Within MS2, Hf3Se5S (P31m, #157) (remark: doubtful: it includes the strain energy of another functional's geometry) is found to have a formation enthalpy of -1.41 eV per atom.
A neutral interstitial C atom in MoGeSi (I4mm, #107) (periodic cell with 27 atoms) was studied in r2SCAN, where its density of electronic states g(E) within roughly 0.4 eV on either side of the Fermi level equals 0.192 states/eV per atom.
Within PET-OMat-S+D3(BJ) (machine-learned potential), a neutral Ta vacancy in Li2TaNbO6 (R3) (40-atom cell, from the pure elements) is found to have a formation energy E_f of 16.47 eV.
A Te dopant on a Cl site in ReCs2Cl6 (Fm-3m, #225) (1/24 substitution) was studied in PBEsol, where its theoretical largest gap near EF equals 0.515 eV and its theoretical highest occupied to lowest unoccupied eigenvalue gap equals 0.000 eV.
the Ga2InSbAs2(11-20) surface (P3m1, #156) (thickness t = 4.3 Å) was studied in r2SCAN, where its CBM depth below vacuum equals 3.75 eV.
The (001) surface of LiAg2 (P2/m) (20.7 Å film) was studied in PBE+D3, where its electron work function equals 3.96 eV.
Within PBE+D3(BJ), a Zr dopant on a Ta site in SnTaSe4 (P-3m1, #164) (1/4 substitution) is found to have a lattice parameter along the a axis of 3.675 Å, a c of 12.12 Å, an average of the 6 shortest interatomic distances from the doping site of 2.700 Å and a lattice volume change on a per-atom basis of 1.416 %.
An ultrathin sheet of GeSSe (P2/m, #10) (5 layers thick) was studied in PBE+D3(BJ) (remark: doubtful: the cell may not be fully relaxed), where its cleaving energy equals 0.37 J m-2.